Compound	Symmetry	Case	Method	Remark	Result
Al2SiO5 glass	-	reaction Si-O + HCl → Si-Cl + H-O of one molecule with one Si-O bond, at a typical Si–O–Si linkage of 144°, breaking bond 1.61 Å, target Si bonded to 4 O, leaving O to 2 Si	PBE0-D3(BJ) on r2SCAN+rVV10 geometries	barely checked against measurements; a learned potential made the glass; other bonds change too; probably about 0.2 eV too low, to judge by coupled cluster on molecules; the search is unsure in glasses with a metal; includes a lasting rearrangement of the glass	barrier height ΔE‡ relative to the infinitely separated molecule and glass 2.40 eV
amorphous oxide with a metal composition of In:Ga:Zn = 1:3:2	-	O atom (bonded to 1 Ga and 3 Zn at 1.81 to 2.17 Å), quenched sample no. 8, free of defects	HSE06 on r2SCAN geometries	such values missed their lab check; a learned potential made the glass	NQCC C_Q for ¹⁷O 3.78 MHz
α-cristobalite SiO2(101) surface with 4.9 single silanol groups per nm²	-	band of the O-H stretch of weakly hydrogen-bonded OH bonded to Si (the lower in wavenumber of 2 such; 2 modes per cell) at the reacting site before the step O-H* + Mo(NtBu)2(NMe2)2 → O-Mo(NtBu)2(NMe2)* + HNMe2, computational cell 1.6 nm² in area	r2SCAN+rVV10	such values missed their lab check in r2SCAN+rVV10; rough for a hydrogen-bonded group	anharmonic frequency (Morse estimate) 3499 1/cm
InGaZnO4	P2/m	interstitial F next to interstitial F, with its cations ordered, net spin 1 μB at charge -1 and 0 μB at charge -2, in a metastable form at charge -2	HISS + one-dimensional multiphonon theory with HSE06 coupling	one charge is never the lowest (negative U); other routes probably dominate; such values missed their lab check badly, and real capture can be far faster	direct multiphonon electron capture cross-section at 300 K, charge state -1 5.4e-18 cm²